Computed values

Compound; Case; Method; Remark; Result
methylated a-SiO2 slab modeling SiOCH, bearing 2.8 Si-CH3 groups and 1.4 OH groups per nm²; reaction O-H* + AlMe2(OiPr) → O-AlMe(OiPr)* + CH4 (AlMe2(OiPr) = isopropoxodimethylaluminium), 1.45 nm² cell; r2SCAN+rVV10; "one patch of a glass that a learned potential made; the slab may have a lower form"; length of the Al-O bond created by the reaction, measured in the product 1.70 Å
α-phase Al2O3(0001) surface after hydroxylation, with an areal density of bridging OH of 15.3 nm⁻²; reaction O-H* + AlCl3 → O-AlCl2* + HCl (first ligand exchange), 1.37 nm² cell; r2SCAN+rVV10; -; Al-O internuclear distance across the new bond in the optimized product structure 1.78 Å